Computed values

With HSE06 at r²SCAN's lattice, we obtain for As on N's site next to interstitial Be in wurtzite GaN (P63mc) (charge +2, Cs symmetry, local vibrational mode: the highest of 7) (remark: may lie within the host's longitudinal optical band) a harmonic vibrational wavenumber of 792 cm⁻¹.
With r²SCAN+rVV10, we obtain for a gain peak (mostly the umbrella of CH3 bonded to N) in the infrared difference spectrum (after less before, reacting groups only, field normal to the surface, 20 cm-1 line width) of the step Ge-H* + SiMe3(NMe2) → Ge-NMe2* + SiHMe3 on H-terminated Ge(100)-(2×1) (one H per dimer atom) (1.3 nm² supercell) (remark: the product may have lower forms) an ω_harm of 1447 cm⁻¹.
Calculations on interstitial C next to interstitial O in 4H-SiC (P63mc) (4H polytype, charge -1, Cs symmetry, local vibrational mode: the highest of 5 found about its light atoms, mainly a stretch of C-C) with HSE06 at r²SCAN's lattice yield a harmonic vibrational wavenumber of 1417 cm⁻¹.
With rev-vdW-DF2, we obtain for the band of the antisymmetric C-H stretch of CH2 bonded to C and Ir (one mode per cell) at the reacting site after the step ZnEt2 → ZnEt* + Et* on clean Ir(111) surface (1.0 nm² supercell) (remark: such values missed their lab check in r2SCAN+rVV10; the product may have lower forms) an ω_harm of 2979 cm⁻¹.
With HSE06 at r²SCAN's lattice, we obtain for a vacancy–C defect pair (V_B–C_As) in cubic BAs (charge 0, C3v symmetry, local vibrational mode: the highest of 5, 2-fold degenerate) (remark: another spin is lower in r2SCAN) a harmonic frequency calculated in the 64-atom host supercell with one k-point of 921 cm⁻¹.
With rev-vdW-DF2, we obtain for the band of the Hf-O stretch of O bonded to C and Hf (one mode per cell) at the reacting site after the step Si-H* + Hf(MeCp)2Me(OMe) → Si-Hf(MeCp)2(OMe)* + CH4 on H-terminated Si(100)-(2×1) (one H per dimer atom) (1.2 nm² supercell) (remark: the product may have lower forms) an ω_harm of 470 cm⁻¹.
With r²SCAN+rVV10, we obtain for the band of the bend of OH bonded to Ga (the lower in wavenumber of 2 such; one mode per cell) at the reacting site before the step O-GaMe2* + H2O → O-GaMe(OH)* + CH4 (earlier: GaMe3 binds at O-H and loses Me as CH4) on amorphous InGaZnO4 surface with 6.9 OH groups per nm² (1.2 nm² supercell) (remark: such values missed their lab check in r2SCAN+rVV10; one small patch, and a learned potential made the glass) an ω_harm of 818 cm⁻¹ and a harmonic vibrational frequency upon H-to-D isotopic substitution of 590 cm⁻¹.
With PBEsol, we obtain for the band of the W-Cl stretch of Cl bonded to W (one mode per cell) at the reacting site after the step WCl4* → WCl3* + Cl* (earlier: WCl5 dissociates at its bond to Cl) on bare Ru(0001) (1.0 nm² cell) (remark: such values missed their lab check in r2SCAN+rVV10; the product may have lower forms) an ω_harm of 353 cm⁻¹.
With PBEsol, we obtain for the band of the umbrella of CH3 bonded to O (one mode per cell) at the reacting site after the step O-HfCl3* + MeOH → O-HfCl2(OMe)* + HCl (earlier: HfCl4 binds at O-H and loses Cl as HCl) on (101)-oriented alpha-cristobalite SiO2 with 4.9 Q3 Si-OH surface sites per nm² (1.6 nm² supercell) (remark: such values missed their lab check in r2SCAN+rVV10; the product may have lower forms) an ω_harm of 1407 cm⁻¹.
With PBEsol at r²SCAN's lattice, we obtain for Ca on Y's site next to Si on Y's site in cubic Y2O3 (Ia-3) (charge 0, C1 symmetry, local vibrational mode: the 3rd highest of 4, mainly a stretch of O-Si) (remark: its lab check passed, but had no case like this) a harmonic vibrational wavenumber of 728 cm⁻¹.
With r²SCAN+rVV10, we obtain for the band of the bend of OH bonded to two Hf (the 2nd highest in wavenumber of 3 such; one mode per cell) at the reacting site after the step N-H* + MoO2Cl2 → N-MoO2Cl* + HCl on aminated m-HfO2(001) (bridging NH2: 3.8 nm⁻², bridging OH: 3.8 nm⁻²) (1.1 nm² supercell) (remark: such values missed their lab check in r2SCAN+rVV10; the product may have lower forms) an ω_harm of 1220 cm⁻¹ and a harmonic vibrational frequency upon H-to-D isotopic substitution of 880 cm⁻¹.
Calculations on the band of the Al-O stretch of OH bonded to two Al and Mo (mixed with the Al-O stretch of O bonded to two Al and Mo; one mode per cell) at the reacting site after the step O-H* + O-MoF5* → (O)2MoF4* + HF (earlier: MoF6 binds at O-H and loses F as HF) on OH-terminated α-Al2O3(0001) with 15.3 bridging OH nm⁻² (1.4 nm² supercell) with rev-vdW-DF2 (remark: such values missed their lab check in r2SCAN+rVV10; the product may have lower forms; less sure, as it couples to atoms that were held) yield an ω_harm of 633 cm⁻¹.
Calculations on the band of the Si-N stretch of NH2 bonded to Si (2 modes per cell) at the reacting site before the step N-H* + SiMe2(NMe2)2 → N-SiMe(NMe2)2* + CH4 on β-Si3N4(0001) with 6.0 NH2/nm² and 6.0 NH/nm² (1.5 nm² supercell) with PBEsol (remark: such values missed their lab check in r2SCAN+rVV10) yield an intensity-weighted centroid of the harmonic frequencies of 826 cm⁻¹.
With PBEsol at r²SCAN's lattice, we obtain for a vacancy–N defect pair (V_O–N_O) in cuprite (Cu2O) (charge -1, Cs but nearly C3v symmetry, local vibrational mode: the highest of 3) (remark: its lab check passed, but had no case like this; the structure may be metastable in r2SCAN) a harmonic vibrational wavenumber of 700 cm⁻¹.
Calculations on the band of the O-H stretch of OH bonded to two Zr (one mode per cell) at the reacting site after the step O-H* + HfCl4 → O-HfCl3* + HCl on hydroxylated (001) surface of monoclinic ZrO2 with 7.5 bridging OH groups per nm² (1.1 nm² supercell) with rev-vdW-DF2 (remark: such values missed their lab check in r2SCAN+rVV10; the product may have lower forms) yield an ω_harm of 3686 cm⁻¹.
Calculations on the band of the antisymmetric deformation of CH3 bonded to Si (6 modes per cell) at the reacting site after the step C-H* + SiMe3(NMe2) → C-SiMe3* + HNMe2 on diamond(111), with one H on each top C atom (0.9 nm² cell) with r²SCAN+rVV10 (remark: the product may have lower forms) yield a ν̃_harm (E ⊥ surface) of 1470 cm⁻¹ and an ω_harm (E ∥ surface) of 1450 cm⁻¹.
With HSE06, we obtain for Cl on S's site next to interstitial H in 2H-WS2 (P63/mmc) (2H polytype, at the measured lattice, charge -1, Cs symmetry, local vibrational mode: the 2nd highest of 5) a harmonic vibrational wavenumber of 1365 cm⁻¹.
With rev-vdW-DF2, we obtain for the band of the antisymmetric Mo-N stretch of NH2 bonded to two Mo (one mode per cell) at the reacting site before the step NH2* → NH* + H* (earlier: NH2 is adsorbed alone) on bare Mo(110) (1.1 nm² cell) (remark: such values missed their lab check in r2SCAN+rVV10) an ω_harm of 330 cm⁻¹.
With RPBE at r²SCAN's lattice, we obtain for N on O's site next to a vacancy of O in HfSiO4 (I41/amd) (charge +3, C1 symmetry, local vibrational mode: the highest of 2, an asymmetric O-N-Si stretch, in a phonon gap) (remark: its lab check passed, but had no case like this) a harmonic vibrational wavenumber of 755 cm⁻¹.
Calculations on a H interstitial in zinc-blende ZnSe (charge -1, C2v symmetry, local vibrational mode: the highest of 3, an asymmetric Zn-H-Zn stretch) with HSE06 at r²SCAN's lattice (remark: the structure may be metastable in r2SCAN) yield a harmonic frequency calculated in the 64-atom host supercell with one k-point of 1327 cm⁻¹.